First-principles data

Within PBEsol on r2SCAN+rVV10 geometries, a shorted capacitor of polar (Pca21) ZrO2 (001) between Mo(110) electrodes (8 cation planes thick, bcc Mo strained to fit the film, abrupt single-domain model, polarization counted from cubic fluorite, with 1/2 O added and 1/2 H added for each outermost cation at its top interface, polarized away from the top interface) (remark: not checked against measurements) is found to have a top-interface CBO shift from the stoichiometric-interface value of -0.16 eV.
Within rev-vdW-DF2, the reaction SiH3SiH2SiH2* → SiH3SiH2* + SiH2* on Sc/Si-terminated ScSi(010) (axes c < a < b) (remark: this method missed its lab check; an adsorbate has partly split) is found to have a forward barrier Ea,fwd, referenced to the adsorbed reactant of 0.66 eV.
the gas-phase ligand exchange Rh(acac)(cod) + AlCl3 → Rh(cod)Cl + Al(acac)Cl2 (acac: acetylacetonate, cod: 1,5-cyclooctadiene) was studied in PW6B95-D3(BJ)//ωB97X-D3(BJ) (remark: not checked against measurements; a lower saddle may exist; a far lower saddle may exist), where its relative enthalpy ΔH of the singlet TS in step 1 of 2 at 298 K (separated reactants as zero) equals -44.7 kJ mol⁻¹.
Ag on Si's site in 4H-SiC in P63mc (4H polytype, charge -2, spin 1/2, on the hexagonal site of Si, about C1 symmetry, nucleus: Si with 4 C at 1.84 to 1.90 Å, 1.84 Å from the atom with the most spin) was studied in HSE (remark: rough, as it's sensitive to the k-mesh; the isotropic part lacks core polarization), where its Si-29 contact hyperfine constant equals 22.1 MHz and its b(²⁹Si) (A∥ = a + 2b) equals -0.72 MHz.
The reaction OH* + EtSH → SEt* + H2O (surface group's replacement) on amorphous InGaZnO4 with 6.9 OH per nm² (1.16 nm² cell) was studied in r2SCAN+rVV10 (remark: not checked against measurements; one patch of a glass that a learned potential made), where its ΔE_ads of the pre-reaction complex (negative when bound) equals -0.84 eV, its energy of reaction ΔEr at the most favourable site studied (reactants and products both separated) equals -0.64 eV and its energy of reaction with all products still adsorbed, relative to the isolated reactants equals -1.00 eV.
The reaction Co* + Cl* + H2(g) → CoH* + HCl(g) at the added Co atom (originally bonded to 4 Cl) on CoCl2(10-14) plus one CoCl2 unit (A = 1.49 nm² per surface cell) was studied in RPBE//r2SCAN+rVV10 (remark: not checked against measurements; its electronic state is in doubt), where its ΔE_rxn for the ligand-uptake step equals 0.85 eV.
the first intermediate in the aqueous cleavage of the B-O bond of B(OH)2-OSi(OH)3 (a cluster model of borosilicate glass) by HF2⁻ (6 further explicit waters, etchant at 1 mol/L, associative path; at this point: adduct) was studied in B3LYP-D4/C-PCM, where its internuclear distance of the scissile B–O bond to the leaving group equals 1.458 Å, its B–F distance to the incoming group equals 1.467 Å and its angle between the newly bound group and the leaving group at the reaction center equals 106 °.
The band of the Hf-O stretch of O bonded to Hf and Zr (one mode per cell) at the reacting site before the step O-H* + O-HfCl3* → (O)2HfCl2* + HCl (earlier: HfCl4 binds at O-H and loses Cl as HCl) on hydroxylated monoclinic ZrO2(-111) (bridging OH density 4.5 nm⁻²) (A_cell = 1.3 nm²) was studied in GGA-PBEsol, where its mean length of the bonds involved in the stretch equals 1.896 Å.
Substitutional Ga on the Hf site (GaHf) in ordered Hf0.5Zr0.5O2 in P-1 (ordered alloy) was studied in DD-RSH-CAM (remark: this method missed its lab check), where its (1+/1-) thermodynamic transition level above the valence band edge equals 1.87 eV and its (1+/1-) thermodynamic transition level below the conduction band edge equals 4.66 eV.
Within optB88-vdW//rev-vdW-DF2, the reaction Rh(CH2CHCHCH2)(Cp)* + H* → Rh(CH2CHCHCH2)* + CpH* on Rh(111) precovered with 12.7 H per nm² (lateral cell area: 1.57 nm²) (remark: the same calculation in rev-vdW-DF2 missed its lab check on clean surfaces' barriers; the clean surface's value is doubtful; the barrier may be too low, as DFT didn't follow the whole path; the clean surface's cell may differ in width) is found to have a ΔEa,app (covered − clean), with gas-phase reference states of 0.23 eV.
A Nb atom (bonded to 5 Cl, and to O of the surface) of intact adsorbed NbCl5 on monoclinic HfO2(-111) hydroxylated to 2.3 bridged and 2.3 terminal OH groups/nm² (adsorbed at an areal density of 0.76/nm²) was studied in r2SCAN ΔSCF on r2SCAN+rVV10 geometries (remark: not checked against measurements; a bond of the surface opens; less sure for a transition metal in a compound), where its initial-state contribution to the Nb 3d5/2 core-level shift relative to Nb bonded to 5 Cl in gas-phase NbCl5 equals -0.60 eV.
Within harmonic transition-state theory on RPBE//rev-vdW-DF2, the loss of one H atom from adsorbed CH3CH2I to the Ir(111) surface, leaving CH3CHI* and H*, at an iodine precoverage of 4.8 atoms per nm² (lateral cell area: 1.03 nm²) (remark: an adsorbed state may be short-lived) is found to have a base-10 logarithm of the per-site reverse rate constant in s⁻¹ at 300 °C and unit coverages of 6.3.